{"formula": "WS2", "case": "two-dimensional structure", "xc": "PBE+D3(BJ)", "electron affinity χ [eV]": 3.8}
{"formula": "Sn2Pb2S2TeSe", "sg": "Pm", "case": "superlattice with 1/1 periodicity", "xc": "PET-MAD-S 1.6 (machine-learned potential)", "V/N [Å3/atom]": 29}